First-principles data

Q: What does r2SCAN give for the point defect Co_Rh in NiRh₃La₂ (space group R3̄m, #166) (1 of 12 replaced)?
A: The density of states N(E) averaged over approximately E_F ± 0.4 eV is 0.644 states/eV per atom.

Q: What does PBEsol give for the point defect Se_I (site 2 of 3) in La₆Ge₃I₅ (space group P1̄, #2) (1 of 10 replaced)?
A: The density of states N(E) averaged over approximately E_F ± 0.4 eV is 0.275 states/eV per atom.

Task: estimate the LDA result for the point defect Sn_Ti (site 3 of 4) in Ti₄Hf₃CN₆ (space group R3m, #160) (Sn doping level: 8.33%).
Answer: density of states N(E) averaged over approximately E_F ± 0.4 eV 0.354 states/eV per atom

Task: estimate the BEEF-vdW result for Tl substituting for Ga in BaCaZn2Ga2 (space group P-3m1) (1 in 8).
Answer: density of states N(E) averaged over approximately E_F ± 0.4 eV 0.531 states/eV per atom

Q: What does HSE06 give for Ta substituting for Ti (14-fold site) in Ti6Ga2C (space group P-62m) (1 in 18)?
A: The density of states N(E) averaged over approximately E_F ± 0.4 eV is 0.442 states/eV per atom.

Task: estimate the r²SCAN+D3(BJ) result for the point defect Asᵢ (q = 0) in As₁₀Te₃ (space group R3̄m, #166) (simulation box of 52 atoms).
Answer: density of states N(E) averaged over approximately E_F ± 0.4 eV 0.255 states/eV per atom

Task: estimate the PBEsol result for the point defect Sb_Si in TaSi₂ (space group P3₂12, #153) (1 of 18 replaced).
Answer: density of states N(E) averaged over approximately E_F ± 0.4 eV 0.310 states/eV per atom

Q: What does MS2 give for the point defect K_Ba in Al₄Ba (space group I4/mmm, #139) (K doping level: 20%)?
A: The density of states N(E) averaged over approximately E_F ± 0.4 eV is 0.239 states/eV per atom.

Q: What does LDA give for NiIrV₆ (space group Pm3̄, #200)?
A: The density of states N(E) averaged over approximately E_F ± 0.4 eV is 1.046 states/eV per atom.

Task: estimate the OFR2 result for Bi substituting for Sr in alpha-Sr2VO4 (space group I4/mmm) (1 in 10).
Answer: density of states N(E) averaged over approximately E_F ± 0.4 eV 0.244 states/eV per atom, degree of spin polarisation around E_F 89.39 %, total spin moment m_s of the cell 5.94 μ_B and maximum local spin moment 1.174 μ_B

Q: What does rev-vdW-DF2 give for ZrHf₂SSe₃Te₂ (space group Cm, #8)?
A: The density of states N(E) averaged over approximately E_F ± 0.4 eV is 0.194 states/eV per atom and the Hf₃SSe₃Te₂–Zr₃SSe₃Te₂ mixing energy (Cm endmembers as reference) is -0.302 meV per atom.

Task: estimate the rev-vdW-DF2 result for the point defect Sr_Ba in BiAg₂BaAs (space group P4/nmm, #129) (1 of 8 replaced).
Answer: density of states N(E) averaged over approximately E_F ± 0.4 eV 0.268 states/eV per atom